Computed values

hydroxylated α-cristobalite SiO2(101) (single silanols, 4.9 OH/nm²), band of the bend of OH bonded to Si (mixed with the Si-O stretch of OH bonded to Si; motion of the slab's own bonds; 3 modes per cell) at the reacting site before the step O-H* + Si(nPr)(OMe)3 → O-Si(nPr)(OMe)2* + MeOH, simulation cell of 1.6 nm² by DFT (PBEsol) (remark: not checked against measurements; rough, from few k-points) => absolute IR intensity A per cell (E ∥ surface, both directions summed) 300 km/mol